Calculated properties

[r2SCAN] Sc2NiB6 in Pbam: formation energy per atom = -0.71 eV/atom